{"formula": "corundum (Al2O3)", "case": "La_Al defect, charge +2, spin 1, about C1 symmetry, nucleus: La with 10 O at 2.13 to 3.02 Å, part of the defect, 4.14 Å from the atom with the most spin", "xc": "PBEsol on HSE06 geometries", "remark": "the isotropic part lacks core polarization", "¹³⁹La Fermi contact hyperfine coupling [MHz]": 9.92, "anisotropic ¹³⁹La hyperfine coupling constant b (A∥ = a + 2b) [MHz]": 21.0}
{"formula": "A-type La2O3", "case": "nearest-neighbor Va_O–Va_O pair, charge -2, spin 1, on the O site with 6 La at a mean 2.73 Å and the O site with 4 La at a mean 2.39 Å, about Cs symmetry, nucleus: La with 7 O at 2.35 to 2.80 Å, 5.36 Å from the atom with the most spin, mean of 2 alike", "xc": "HSE06 hybrid DFT", "remark": "hardly checked against measurements for such a metal; the orbital term is left out, and may be large; the isotropic part lacks core polarization", "¹³⁹La Fermi contact hyperfine coupling [MHz]": -7.61, "anisotropic ¹³⁹La hyperfine coupling constant b (A∥ = a + 2b) [MHz]": 0.70}
{"formula": "m-HfO2", "case": "La_Hf defect, charge 0, spin 1/2, about C1 symmetry, nucleus: La with 7 O at 2.24 to 2.44 Å, part of the defect, 2.36 Å from the atom with the most spin", "xc": "PBEsol on HSE06 geometries", "remark": "the isotropic part lacks core polarization", "¹³⁹La Fermi contact hyperfine coupling [MHz]": 98.2, "anisotropic ¹³⁹La hyperfine coupling constant b (A∥ = a + 2b) [MHz]": 48.2}
{"formula": "m-O2Zr", "case": "La_Zr defect, charge +2, spin 3/2, about C1 symmetry, nucleus: La with 7 O at 2.35 to 2.42 Å, part of the defect, 4.33 Å from the atom with the most spin", "xc": "DD-PBE0 on HSE06 geometries", "remark": "a lower, rearranged state exists; the isotropic part lacks core polarization", "¹³⁹La Fermi contact hyperfine coupling [MHz]": 63.6, "anisotropic ¹³⁹La hyperfine coupling constant b (A∥ = a + 2b) [MHz]": -9.36}
{"formula": "HfZrO4", "sg": "Pc", "case": "La on Hf's site, polar orthorhombic phase, Hf and Zr in alternate (001) planes, charge 0, spin 1/2, about C1 symmetry, nucleus: La with 8 O at 2.22 to 3.03 Å, part of the defect, 4.7 Å from the atom with the most spin", "xc": "r2SCAN on HSE06 geometries", "remark": "a lower, rearranged state exists; the defect's images may have set the spin's place; the isotropic part lacks core polarization", "¹³⁹La Fermi contact hyperfine coupling [MHz]": 46.6, "anisotropic ¹³⁹La hyperfine coupling constant b (A∥ = a + 2b) [MHz]": 21.5}